tetragonal Pd-Ni compound Pd2Ni in I4/mmm, NM calculation / HSE06 hybrid DFT / computed bandgap energy: 0.00 eV
trigonal Pb4Hg4S7Se in P3m1 / DFT (PBEsol) / computed bandgap energy: 0.00 eV
rhombohedral PbSi2C2 in R3m / r2SCAN+rVV10 / computed bandgap energy: 0.00 eV
B-type yttrium oxide / HSE06 hybrid DFT / computed min. direct gap: 5.835 eV; vs lab value: Y2O3 (Ia-3): band gap 5.6 eV (approximate)
triclinic Cd2As2O7 (cadmium pyroarsenate) in P-1 / DFT (PBEsol) / lowest zone-center optical phonon frequency (negative if imaginary): 33.96 cm^-1 / onset energy of strong light absorption (abs. coeff. 10/μm): 3.636 eV / R at 589 nm: 13.33 % / refractive index n (λ = 589 nm): 2.148 / k at 589 nm: 0.062 / refractive index n (λ = 193 nm): 1.893
ScTi3Bi2P2 in P-3m1, P3m1 order with 2% unlike pairs / DFT-LDA (remark: doubtful: it includes the strain energy of another functional's geometry) / relative energy vs. the P3m1 ordering with 24% heteroatomic pairs: -7.895 meV/atom
orthorhombic gold scandium indium sulfide (Au2ScInS4) in P2221 / sX-LDA / computed bandgap energy: 2.05 eV
rhombohedral strontium bismuth oxide (Sr3BiO6) in R-3 / DFT-LDA (remark: doubtful: the average over energy may be far from the value at the Fermi level itself, and can even change the other way) / density of states within about 0.2 eV of the Fermi energy: 1.140 states/eV per atom
tetragonal YIr2GeP in I4mm / HSE06 hybrid DFT / lowest zone-center optical phonon frequency (negative if imaginary): 88.78 cm^-1
orthorhombic titanium vanadium tin oxide (Ti5VSn2O2) in Amm2, at 3 GPa / PBEsol+DMFT / largest long-lived d-shell local moment in the paramagnetic state: 0.463 Bohr magnetons / maximum instantaneous local moment of a d shell: 1.963 Bohr magnetons / quasiparticle mass enhancement: 1.338
orthorhombic AgRhGeS4 in Imma / PBEsol+DMFT / largest long-lived d-shell local moment in the paramagnetic state: 0.000 Bohr magnetons / maximum instantaneous local moment of a d shell: 1.190 Bohr magnetons
Zr3Co4Si4 in Immm, -1.6% biaxial strain in the (001) plane / DFT (PBEsol) / computed bandgap energy: 0.00 eV